Simulation summary

At the DFT (PBEsol) level, the neutral Ti_Ru defect (next to 1 Ga, 6 Ru and 7 Ti) in Ti2Ru3Ga (space group P-3m1, #164) (calculated in a cell of 36 atoms) shows a density of states within about 0.4 eV of the Fermi energy of 0.547 states/eV per atom.
At the r2SCAN+rVV10 level, the neutral V_Pd defect in lead palladium oxide (PbPdO2) (space group Imma, #74) (calculated in a cell of 32 atoms) shows a density of states within about 0.4 eV of the Fermi energy of 0.326 states/eV per atom.
According to hybrid DFT (HSE06), SrRuIrGa2 (space group I-4m2, #119) has a density of states within about 0.4 eV of the Fermi energy of 0.565 states/eV per atom.
According to hybrid DFT (HSE06), the neutral V_Nb defect (next to 6 N) in Nb2CN (space group P-6m2, #187) (calculated in a cell of 32 atoms) has a density of states within about 0.4 eV of the Fermi energy of 0.317 states/eV per atom.
At the HISS level, the Y_La defect (3-fold site) in LaB2C (space group R-3m, #166) (on 1 of 6 sublattice sites) shows a density of states within about 0.4 eV of the Fermi energy of 0.198 states/eV per atom.
At the rVV10 level, the neutral V_S defect (site 3 of 4) in Hf2ZrTaS8 (space group P2/m, #10) (calculated in a cell of 24 atoms) shows a density of states within about 0.4 eV of the Fermi energy of 0.487 states/eV per atom.
At the DFT (PBEsol) level, MgNb3O8 (space group Cm, #8) shows a density of states within about 0.4 eV of the Fermi energy of 0.207 states/eV per atom, a Voigt–Reuss–Hill shear modulus of 55.30 GPa, a VRH Young's modulus of 147.9 GPa and a Voigt-Reuss-Hill Poisson ratio ν_VRH of 0.337.
At the hybrid DFT (HSE06) level, BaIrGe3 (space group I4mm) shows a density of states within about 0.4 eV of the Fermi energy of 0.318 states/eV per atom.